When HgPb2Se2SnTe2 (P2/m, no. 10) is calculated with DFT-HSE06 (remark: doubtful: it includes the strain energy of another functional's geometry), the energy relative to the composition-weighted average of Pb2HgSnTe4 and Pb2HgSnSe4 in their P2/m forms is 3.281 meV/atom.